Simulation summary

| Compound | Symmetry | System | Theory | Remark | Result |
|---|---|---|---|---|---|
| TiFe3O5F3 | Pm, no. 6 | - | r2SCAN+U | - | gain of a spin spiral over the lowest collinear order 1.4 meV per magnetic atom; twist of the spin spiral 201 ° per nm; period of the spin spiral 18 Å; angle from collinear of the spiral's nearest spins that turn 61 ° |
| IrTiSiO6 | P42nm, no. 102 | - | r2SCAN+U | - | shear modulus 114 GPa; Young's modulus 301 GPa |
| Al3MnGe | F-43m, no. 216 | - | r2SCAN | the magnetic order is undecided | net magnetic moment 0.17 μB/atom |
| Ba2NbMoO6 | P63/mmc | - | HSE06 | - | net magnetic moment 0.00 μB/atom |
| double perovskite InCs2SbCl6 | - | - | r2SCAN | - | density 3.39 g/cm³; energy above competing phases 130 meV/atom; cohesive energy 2.97 eV/atom |
| NbFeTe2 | P3m1, no. 156 | double counting: fixed, bands: r2scan, kelvin: 600 | r2SCAN+DMFT at 600 K with a fixed double counting | - | magnetic ions' share of the states at the poorer edge of the gap by DMFT, taken as 0 if there is no gap or a wide band sets it 0.00 % |
| MgPtIn | P63/mmc | - | r2SCAN | - | density 10.05 g/cm³; energy above competing phases 70 meV/atom; cohesive energy 3.88 eV/atom; states at Fermi level 0.29 per eV per atom |
| Ni2Cu2KS3 | P4mm, no. 99 | - | r2SCAN | the magnetic order is undecided | largest atomic moment 1.01 μB; magnetisation 0.00 T; size of the spin polarisation at Fermi level 0.00 %; lead of parallel spins over the best other order -3.5 meV per magnetic atom |
| Lu4O5 | I4/m, no. 87 | - | r2SCAN | - | formation energy -3.28 eV/atom |
| Sr2PtHg | Amm2 | - | r2SCAN+rVV10 | - | bulk modulus 45 GPa |
| Ru3Fe3La2CaGe6 | I-4m2, no. 119 | double counting: fixed, bands: r2scan, kelvin: 600 | r2SCAN+DMFT at 600 K with a fixed double counting | - | magnetic ions' share of the states at the poorer edge of the gap by DMFT, taken as 0 if there is no gap or a wide band sets it 0.00 % |
| Zn3CoTaN4 | Pm | - | r2SCAN | - | formation energy -0.40 eV/atom |
| Sn4CrTi2 | P-1, no. 2 | - | r2SCAN | - | largest atomic moment 3.42 μB; magnetisation 0.00 T; size of the spin polarisation at Fermi level 0.00 %; lead of parallel spins over the best other order -204 meV per magnetic atom |
| Ni3CoSi8 | Pm-3m, no. 221 | - | r2SCAN | - | volume 12.8 Å³/atom |
| Ga2Ni7Mn3Sc6 | C2/m, no. 12 | - | r2SCAN | - | bulk modulus 119 GPa |
| WO2 | Pmna, no. 53 | - | r2SCAN+U | - | net magnetic moment 0.00 μB/atom |
| La3BaAs3S | P2/m, no. 10 | - | r2SCAN | - | density 5.51 g/cm³; energy above competing phases 11 meV/atom; cohesive energy 5.15 eV/atom |
| Al3C2N | Cm, no. 8 | - | r2SCAN | - | theoretical least direct gap 1.40 eV |
| NiMnTi2Si2 | P21/m, no. 11 | (10-1) face | r2SCAN+rVV10 | - | work function 4.12 eV |
| Co2Ca3O5Br2 | Imm2, no. 44 | - | r2SCAN+U+rVV10 | - | bulk modulus 51 GPa |
| ZrCo2Ge | Fm-3m, no. 225 | - | r2SCAN | - | volume 13.7 Å³/atom |
| Mn2AlGe2 | P63/mmc | - | r2SCAN | - | net magnetic moment 0.00 μB/atom |
| Hf6Ge | Cm, no. 8 | - | r2SCAN | - | density 12.89 g/cm³; energy above competing phases 50 meV/atom; cohesive energy 6.27 eV/atom; states at Fermi level 0.56 per eV per atom |
| CuCsF4 | I4/mcm, no. 140 | - | r2SCAN+U | - | net magnetic moment 0.00 μB/atom |
| α-MoSi2 | - | (110) face | r2SCAN | - | surface energy 2.30 J/m2 |
| Ga2RuTi3Ge3 | P63/mcm, no. 193 | - | r2SCAN | - | formation energy -0.28 eV/atom |
| OsNaCs2O6 | Fmm2, no. 42 | - | r2SCAN | the magnetic order is undecided | largest atomic moment 0.81 μB; magnetisation 0.07 T; lead of parallel spins over the best other order 0.0 meV per magnetic atom |
| LaGeO6P | P-421m, no. 113 | - | r2SCAN+rVV10 | - | net magnetic moment 0.00 μB/atom |
| Sn2InSb | Pmmn, no. 59 | (011) face | r2SCAN+rVV10 | - | work function 4.32 eV |
| AuPd2Fe | I4/mmm, no. 139 | - | r2SCAN | - | mass that the first step takes up as S 3.3 % |
| Ni2SeS | Pbcm, no. 57 | - | r2SCAN+rVV10 | - | formation energy -0.42 eV/atom |
| Ga2Si | Pmma | - | r2SCAN | - | formation energy 0.11 eV/atom |